DFT results

compound	system	functional	remark	shortest distance from the molecule's Cl to an inhibitor's H [Å]	z-position of the precursor Mo relative to the top heavy atom of the undisturbed layer [Å]	adsorbate net charge from Bader analysis [e]
clean TiN(100)	MoCl5 adsorbed on a full inhibitor layer of butanethiol (bound by BuSH → C4H9S* + ½ H2; 5.6 per nm²), in-plane cell area 1.78 nm²	r2SCAN+rVV10	the adsorbed precursor is ionized, so this holds only at about one per cell; the reference layer relaxed to a lower form	2.67	2.8	-0.54
bare W(110) surface	MoCl5 adsorbed on a full inhibitor layer of pyrrole (bound by pyrrole → C4H4N* + ½ H2; 4.7 per nm²), in-plane cell area 1.48 nm²	r2SCAN+rVV10	the adsorbed precursor is ionized, so this holds only at about one per cell	2.33	0.8	-0.93
bare Mo(110) surface	MoCl5 adsorbed on a full inhibitor layer of butanethiol (bound by BuSH → C4H9S* + ½ H2; 5.9 per nm²), less one molecule per cell,, in-plane cell area 1.54 nm²	r2SCAN+rVV10	it binds more strongly between the inhibitors; the adsorbed precursor is ionized, so this holds only at about one per cell	2.59	1.5	-0.89